Calculations on Pd6InBi (P4/mmm) with r2SCAN yield a mean Bader charge (Pd) of -0.26 e, a mean Bader charge (In) of 0.84 e and a mean Bader charge (Bi) of 0.72 e.
Calculations on PtCu5Ga2 (Pbam) with r2SCAN yield a mean Bader charge (Pt) of -0.95 e, a mean Bader charge (Cu) of 0.02 e and a mean Bader charge (Ga) of 0.43 e.
Calculations on monoclinic AgInHfTe3 (P21/m) with r2SCAN+rVV10 yield a mean Bader charge (Ag) of 0.02 e, a mean Bader charge (In) of 0.58 e, a mean Bader charge (Hf) of 1.81 e and a mean Bader charge (Te) of -0.81 e.
With r2SCAN+U, we obtain for sarcopside-type nickel phosphate (P21/c) a mean Bader charge (Ni) of 1.41 e, a mean Bader charge (P) of 3.85 e and a mean Bader charge (O) of -1.49 e.